First-principles data

Within DFT (LDA), ordered LaSb$_{0.5}$As$_{0.5}$ [R$\bar{3}$m] is found to have an E$_{form}$ of -1.39 eV atom⁻¹.
Measurements on CaF2 (fluorite, Fm-3m) find a formation enthalpy of -1215 kJ/mol (298.15 K). cotunnite-type calcium difluoride was studied in AM05 (remark: doubtful: it includes the strain energy of another functional's geometry), where its E$_{form}$ equals -3.83 eV atom⁻¹.
ordered Ta$_{0.75}$Nb$_{0.25}$W$_{0.5}$Mo$_{0.5}$ [Pmm2] was studied in PET-OMat-S (machine-learned potential), where its E$_{form}$ equals -0.12 eV atom⁻¹.
Within SG4, C$_4$TaVW$_2$ [R$\bar{3}$m] is found to have an E$_{form}$ of -0.21 eV atom⁻¹.
AgSnZr$_2$ [I4/mmm] was studied in DFT (r2SCAN), where its E$_{form}$ equals -0.34 eV atom⁻¹.
Within SevenNet-0+D3(BJ) (machine-learned potential), Br$_2$Cl$_4$Cs$_2$Th [C2/m] is found to have an E$_{form}$ of -2.28 eV atom⁻¹.
Within r2SCAN+rVV10, AlMoNb [Imma] (remark: doubtful: it includes the strain energy of another functional's geometry) is found to have an E$_{form}$ of -0.19 eV atom⁻¹.
CaF$_6$LuNa [P3] was studied in MS2 (remark: doubtful: it includes the strain energy of another functional's geometry), where its E$_{form}$ equals -3.66 eV atom⁻¹.